Computed values

## GaIn5N6 in P3m1, ε_[0001] = +1.2%, uniaxial
DFT-PBEsol results
average lateral strain: -0.326 %

## W7Mo in P-4m2, -1.6% uniaxial strain along [001]
DFT-PBE results
average lateral strain: 0.335 %